First-principles data

With DFT (PBEsol), we obtain for a single Ag adatom on the Mo(100) surface a d_min(adatom–Mo) at the saddle point of the lowest-energy hopping path of 2.69 Å, a height above the topmost atom of the clean surface at the saddle point of the lowest-barrier hop of 2.04 Å, a Bader charge at the saddle point for the most favorable hop of -0.32 e and an absolute Hirshfeld spin moment of the adatom at the saddle point of the easiest hop of 0.00 μ_B.